Calculations on TiHf₃N₄ (R3̄m, rhombohedral) ((0001)-plane biaxial strain: +1%) with GGA-PBEsol yield an average DOS within approximately ±0.2 eV of the Fermi level of 0.317 states/eV per atom, an E(ε) − E(0) of 3.186 meV/atom and an average in-plane normal stress (+ tensile, − compressive) of 4.685 GPa.
With GGA-PBEsol, we obtain for CoCuIn3 (P3m1) (+2% biaxial strain in the (11-20) plane) an average DOS within approximately ±0.2 eV of the Fermi level of 0.421 states/eV per atom.
Calculations on Ta3V3N4 (P4mm) with vdW-DF yield an average DOS within approximately ±0.2 eV of the Fermi level of 0.455 states/eV per atom.
Calculations on D0a Ni₃Nb (under biaxial strain of +2.4% in the (010) plane, other dimensions fixed) with vdW-DF-cx yield an average DOS within approximately ±0.2 eV of the Fermi level of 0.683 states/eV per atom, an E(ε) − E(0) of 21.70 meV/atom and an average in-plane normal stress (+ tensile, − compressive) of 11.37 GPa.